DFT results

| crystal | symmetry | system | method | remark | Fermi contact term for ⁶⁹Ga [MHz] | ⁶⁹Ga anisotropic hyperfine parameter b (A∥ = a + 2b) [MHz] |
|---|---|---|---|---|---|---|
| wurtzite GaN | P63mc | Be on Ga's site next to a vacancy of Ga, charge -1, spin 3/2, about C1 symmetry, nucleus: Ga with 4 N at 1.93 to 1.97 Å, 1.93 Å from the atom with the most spin | r2SCAN on HSE06 geometries | the isotropic part lacks core polarization; in a test radical the isotropic part was over 25% off the all-electron value | -40.0 | 1.31 |
| β-Ga<sub>2</sub>O<sub>3</sub> | - | (H<sub>i</sub> + Li<sub>Ga</sub>) complex, charge 0, spin 1/2, on the Ga site with 4 O at a mean 1.84 Å, about C1 symmetry, nucleus: Ga with 4 O at 1.83 to 1.86 Å, 3.28 Å from the atom with the most spin | HSE06 | the isotropic part lacks core polarization | -16.9 | 0.53 |